First-principles data

compound	symmetry	system	functional	remark	result
Ge4Ni3Pt	Pm	-	r2SCAN+rVV10	-	formation energy from the elements -0.33 eV/atom
MoS8Ti2W	Pmm2	neutral sulfur-site vacancy (V_S) (next to 2 Mo and 1 Ti), vs. pure elements, 24 atoms/cell	r2SCAN+SOC	doubtful: it includes the strain energy of another functional's geometry	defect formation energy 2.13 eV
(11-20)-oriented PbSnTe2 surface	R3m	4.4-Å-thick slab	vdW-DF2	-	CBM depth below vacuum 4.29 eV
ordered Mg0.625Zn0.375O	Pm	neutral oxygen-site vacancy (V_O) (site 3 of 8), calculated in a cell of 32 atoms	HSE06	-	computed maximum gap around the Fermi energy 2.760 eV; computed occupied-unoccupied gap 2.760 eV